Calculated properties

spin-polarised G0W0 from r2SCAN (with PBEsol+U's spin-orbit coupling added) gives Mg<sub>3</sub>VO<sub>4</sub> [P2/c, No. 13] (start: r²SCAN) a r2SCAN+G0W0 band gap with SOC of 3.43 eV, a CBM exchange splitting Δ<sub>ex</sub> (G₀W₀/r²SCAN + SOC) of 0.00 eV and an energy of the lowest unoccupied d level above the conduction band minimum (G0W0 on r2SCAN, with SOC) of 1.42 eV. spin-polarised G0W0 from r2SCAN (with PBEsol+U's spin-orbit coupling added) gives gamma-FeO(OH) [Cmc2<sub>1</sub>, No. 36] (start: r²SCAN) a r2SCAN+G0W0 band gap with SOC of 2.43 eV, a CBM exchange splitting Δ<sub>ex</sub> (G₀W₀/r²SCAN + SOC) of 0.00 eV and an energy of the lowest unoccupied d level above the conduction band minimum (G0W0 on r2SCAN, with SOC) of 0.00 eV. spin-polarised G0W0 from r2SCAN (with r2SCAN+U's spin-orbit coupling added) gives Ni5Pd3O12 [R3] (start: r²SCAN) a r2SCAN+G0W0 band gap with SOC of 1.57 eV, a CBM exchange splitting Δ<sub>ex</sub> (G₀W₀/r²SCAN + SOC) of 0.08 eV and an energy of the lowest unoccupied d level above the conduction band minimum (G0W0 on r2SCAN, with SOC) of 0.00 eV. spin-polarised G0W0 from r2SCAN (with PBEsol+U's spin-orbit coupling added) predicts that Al3CrO6 [R3] (start: r²SCAN) has a r2SCAN+G0W0 band gap with SOC of 5.52 eV, a CBM exchange splitting Δ<sub>ex</sub> (G₀W₀/r²SCAN + SOC) of 0.00 eV and an energy of the lowest unoccupied d level above the conduction band minimum (G0W0 on r2SCAN, with SOC) of 0.00 eV. spin-polarised G0W0 from r2SCAN (with PBEsol+U's spin-orbit coupling added) gives CuScO<sub>3</sub> [Pnma, No. 62] (start: r²SCAN) a r2SCAN+G0W0 band gap with SOC of 1.55 eV, a CBM exchange splitting Δ<sub>ex</sub> (G₀W₀/r²SCAN + SOC) of 0.00 eV and an energy of the lowest unoccupied d level above the conduction band minimum (G0W0 on r2SCAN, with SOC) of 0.00 eV.